Computed values

compound  space group  system  functional  result
hexagonal titanium monoselenide (TiSe)  P-6m2, hexagonal  (11-20) surface, 11.8 Å film  r2SCAN+SOC  work function φ 3.76 eV
triclinic MgPb7Se8  P-1, triclinic  tin incorporated on the lead sublattice (site 3 of 4), 1 in 14  HSE06  calculated max. energy gap near E_F 0.857 eV; calculated energy gap between occupied and unoccupied states 0.857 eV